According to r²SCAN, B_N in disilicon dinitride oxide [Cmc21, no. 36] has a distance from the B atom to its nearest neighbour, Si (charge +1) of 1.93 Å, a displacement of the B atom from the lattice site (charge +1) of 0.16 Å, a distance from the B atom to its nearest neighbour, Si (charge -1) of 1.84 Å, a displacement of the B atom from the lattice site (charge -1) of 0.39 Å, a distance from the B atom to its nearest neighbour, Si (charge -2) of 1.81 Å and a displacement of the B atom from the lattice site (charge -2) of 0.57 Å.
At the binary-encounter-Bethe (BEB) theory on Hartree-Fock orbitals with an ωB97M-V threshold level, gaseous GaH2(NMe3) (name: dihydrido(trimethylamine)gallium) (remark: not checked against measurements) shows a total electron-impact ionization cross section at 8 eV of 0.495 Å², a total electron-impact ionization cross section at 10 eV of 1.01 Å², a total electron-impact ionization cross section at 12 eV of 1.68 Å², a total electron-impact ionization cross section at 15 eV of 2.86 Å², a total electron-impact ionization cross section at 20 eV of 5.72 Å² and a total electron-impact ionization cross section at 30 eV of 10.0 Å².
According to B3LYP-D4/C-PCM, the first transition state in the aqueous cleavage of the Si-N bond of Si(CH3)2(NH2)-NHSiH3 (a cluster model of SiCN) by OH⁻ (3 further explicit waters, etchant at 1 mol/L, associative path; at this point: Si-O forms) has a Si-N distance (bond to the leaving group) of 1.756 Å, a magnitude of the imaginary frequency of 130 cm-1, a Si-O distance (forming bond) of 2.256 Å and an angle between the forming bond and the bond to the leaving group of 80 degrees.
At the r2SCAN+rVV10 level, a shorted capacitor of wurtzite AlN (0001) between N-ended TiN(111) electrodes (8 cation planes thick, rock-salt TiN strained to fit the film, abrupt single-domain model, planes counted from the interface that the polarization points away from) (remark: not checked against measurements; an electrode reconstructed) shows an out-of-plane polar cation-anion offset in cation plane 7 of 0.59 Å and an out-of-plane polar cation-anion offset in cation plane 8 of 0.59 Å.
At the ωB97X-D3(BJ) level, gaseous RhBr2⁺ (triplet, cation of: rhodium dibromide) (remark: a ground state's spin is unsure) shows a zero-point energy of 0.049 eV.
At the LAK on r2SCAN geometries level, an O atom (bonded to 1 In and 2 Ga; 3.50 Å from the defect) at an O vacancy holding two H (charge 0; as two H on metals; the missing O was bonded to 2 In and 1 Zn; nearest metals In at 2.0 Å, In at 2.1 Å, Zn at 2.2 Å, Ga at 2.9 Å and Zn at 3.3 Å) in amorphous InGaZnO4 (cooled at 3 K/ps) (remark: such values missed their lab check; a learned potential made the glass) shows a quadrupole coupling C_Q of ¹⁷O of 4.65 MHz.
According to LDA, SrTiO3 perovskite (2 Nb_Ti + 1 Sr vacancy per 8 f.u.) (most favorable arrangement found, cell and ions relaxed, space group P2, referred to pseudo-cubic axes a ≤ b ≤ c) (remark: the same calculation in PBEsol on the r2SCAN+rVV10 structure missed its lab check) has an optical permittivity along a of 6.14, an optical permittivity along b of 6.19 and an optical permittivity along c of 5.97.
At the ωB97M-V//ωB97X-D3(BJ) level, gaseous Mg(NEtMe) (name: (ethylmethylamido)magnesium) (remark: not checked against measurements) shows an adiabatic electron affinity of 1.17 eV.
According to PBEsol on r2SCAN+rVV10 geometries, perovskite BaTiO3 with 1 Si for Ti in 8 formula units (stress-free, space group Cm, pseudocubic axes a ≤ b ≤ c) (remark: not checked against measurements; functionals give different space groups) has a mean Born effective charge of Si along a of 4.98 e, a mean Born effective charge of Si along b of 4.98 e, a mean Born effective charge of Si along c of 4.21 e, a mean Born effective charge of O along a of -3.03 e, a mean Born effective charge of O along b of -3.03 e and a mean Born effective charge of O along c of -2.67 e.
At the DD-PBE0 on HSE06 geometries level, v_O in hexagonal lanthanum sesquioxide (charge -2, spin 1, on the O site with 4 La at a mean 2.39 Å, about C3v symmetry, nucleus: O with 6 La at 2.64 to 2.84 Å, 5.19 Å from the atom with the most spin, mean of 3 alike) shows an isotropic ¹⁷O hyperfine coupling a of 2.18 MHz, an axial ¹⁷O hyperfine coupling b (A∥ = a + 2b) of 0.31 MHz, a quadrupole coupling eQVzz/h of ¹⁷O of 0.65 MHz and a net spin on the atom (in its Voronoi cell) of -0.007 electrons.
At the rev-vdW-DF2//r2SCAN+rVV10 level, the reaction In* + 3 F* + Sn(acac)2(g) → In vacancy + InF2(acac)(g) + SnF(acac)(g) at a top In atom (originally bonded to 3 O and 3 F) on F-terminated bixbyite In2O3(111) (3.4 F nm⁻²) (periodic surface cell, 1.78 nm² in area) (remark: r2SCAN+rVV10 missed its lab check on which materials etch) shows an overall reaction energy per atom removed of 4.49 eV.
According to harmonic transition-state theory on rev-vdW-DF2, the reaction Co(EtCp)* + O* → Co* + cyclo[C(CH2CH3)(O)CHCHCHCH]* on Co(0001) (remark: this method missed its lab check on barriers; a lower path, on which other bonds change too, may exist) has a log10 of the forward rate constant in s⁻¹ (200 °C, per site at unit coverages) of -8.3, a log10 of the forward rate constant in s⁻¹ (300 °C, per site at unit coverages) of -4.7, a log10 of the forward rate constant in s⁻¹ (400 °C, per site at unit coverages) of -2.2 and a log10 of the backward rate constant in s⁻¹ (300 °C, per site at unit coverages) of 6.8.
According to r2SCAN-D4//PBE0-D3(BJ), the gas-phase reaction La(tBu)3 → LaH(tBu)2 + Me2C=CH2 (remark: not checked against measurements; the saddle lies below the separated products) has an activation enthalpy at 298 K (one step) of 46.5 kJ/mol.
At the LDA level, Ti-doped monoclinic ZrO2 (P21/c) with 12.5% of cation sites substituted (relaxed lattice parameters and positions (zero stress), one Zr28Ti4O64 SQS, no configurational averaging) (remark: not checked against measurements) shows a shortest edge of the pseudocubic cell of 5.041 Å, a middle edge of the pseudocubic cell of 5.144 Å and a longest edge of the pseudocubic cell of 5.210 Å.
At the r²SCAN level, the SiO2/4H-SiC(11-20) interface with one nearby C atom replaced by Si (on the 4H-SiC side, 2.0 Å from interface 2, site with 4 Si nearest neighbors) (remark: one site in one model; shallow levels aren't counted; includes a wider rearrangement of the stack; its depth differs with its charge) shows a stable charge with the Fermi level at the VBM of 4H-SiC of 2 e and a stable charge with the Fermi level at the CBM of 4H-SiC of 0.00 e.
At the harmonic transition-state theory on r2SCAN+rVV10//rev-vdW-DF2 level, Mo(PF2)(PF3)2(ads) → Mo(PF2)(PF3)(ads) + PF3(ads) on Mo(110) (remark: the same calculation in rev-vdW-DF2 missed its lab check on barriers; further bonds break past the saddle) shows a log10 of the forward rate constant in s⁻¹ (200 °C) of 8.4, a log10 of the forward rate constant in s⁻¹ (300 °C) of 9.1, a log10 of the forward rate constant in s⁻¹ (400 °C) of 9.6 and a log10 of the backward rate constant in s⁻¹ (300 °C, per site at unit coverages) of 1.3.
At the r²SCAN level, a Zn atom (neighbours O at 2.00, 2.02 and 2.06 Å; nearest metal Zn at 2.72 Å; 2.1 Å from the defect) at an O vacancy (charge +1; the missing O was bonded to 1 Ga and 3 Zn; nearest metals Zn at 1.8 Å, Zn at 2.1 Å, Zn at 2.3 Å, Ga at 2.7 Å and Zn at 2.9 Å) in amorphous indium gallium zinc oxide with an atomic ratio of In:Ga:Zn = 1:3:6 (remark: not checked against measurements; a learned potential made the glass; the isotropic part lacks core polarization; this form is never the stable one in HSE06) shows an isotropic ⁶⁷Zn hyperfine coupling of 309 MHz, a principal ⁶⁷Zn hyperfine value (smallest in size) of 298 MHz, a principal ⁶⁷Zn hyperfine value (middle in size) of 300 MHz and a principal ⁶⁷Zn hyperfine value (largest in size) of 330 MHz.
According to ωB97M-V/C-PCM//B3LYP-D4, H3O⁺-assisted hydrolysis of Si(OH)F2–OSiH3 (a cluster mimicking SiO2) at the Si–O bond in water (explicit solvation by 3 further H2O, 1 mol dm⁻³ etchant, by an associative mechanism) (remark: this method missed its lab check; probably too high, as the hydronium must stay beside the bond) has a Gibbs energy of the fourth transition state relative to the separated reactants (Si-O breaks and H transfer, 25 °C) of 80.0 kJ/mol and a Gibbs energy of the product complex relative to the separated reactants (25 °C) of 60.4 kJ/mol.
According to HISS, Fe_i in 4H-carborundum (net magnetization 0 μB (q = +2), 1 μB (q = +1), metastable geometry for q = +1) (remark: a lower electronic state was found; from an extrapolated curve; such barriers missed their lab check, and real ones can be far lower) has a classical capture barrier from the configuration-coordinate curves (electron capture at charge +2) of 2.04 eV.
At the ωB97M-V//ωB97X-D3(BJ) level, the gas-phase dissociation CHBrI⁻ → CHBr + I⁻ (remark: not checked against measurements; a ground state's spin is unsure) shows a dissociation energy at 0 K of 1.17 eV.
At the harmonic transition-state theory on rev-vdW-DF2 level, the reaction AlClF* → AlF* + Cl* on Al-terminated Al3Ta(110) (remark: this method missed its lab check on barriers) shows a log10 of the forward rate constant in s⁻¹ (200 °C) of 4.8, a log10 of the forward rate constant in s⁻¹ (300 °C) of 6.1, a log10 of the forward rate constant in s⁻¹ (400 °C) of 7.0 and a log10 of the backward rate constant in s⁻¹ (300 °C, per site at unit coverages) of 10.4.
According to RPBE-D3//r2SCAN+rVV10, NH3 adsorbed on zinc-blende ZnS(110), with one H2S for each top Zn, a third of them split into SH and H (intact molecule, surface coverage 0.82 nm^-2) (remark: not checked against measurements; the surface is metastable, as it has a lower form; at best metastable, as a reacted form is lower in r2SCAN+rVV10) has an adsorption energy (negative if bound) of -0.47 eV.
At the ωB97M-V//ωB97X-D3(BJ) level, the gas-phase dissociative ionization e⁻ + BH(NMe2) → BH⁺ + NMe2 + 2 e⁻ (remark: not checked against measurements) shows a thermochemical threshold energy at 0 K of 14.31 eV.
At the RPBE//rev-vdW-DF2 level, the reaction SiBrCl2* → SiCl2* + Br* on Si-terminated TaSi2(10-12) shows an activation barrier from the adsorbed reactant of 0.18 eV.